First-principles data

formula  space group  method  remark  energy of mixing ΔE$_{mix}$ (reference states: RuO$_{2}$ and WO$_{2}$, both in space group P42/mnm) [meV per atom]
RuW3O8  Immm  HSE06  doubtful: the cell and its end members may not have kept one structure  -111.2